Simulation summary

Within r²SCAN, KCu4MgV3O13 (P21/m) is found to have a me* (DOS) of 13 m_0, an effective density of states in the conduction band at room temperature of 1.2e+21 cm^-3, an energy separation to the next conduction band of the same spin of 0.00 eV, an effective hole mass of 17 m_0, an effective hole mass for density of states calculations of 9.0 m_0 and a valence-band effective DOS at room temperature of 6.8e+20 cm^-3.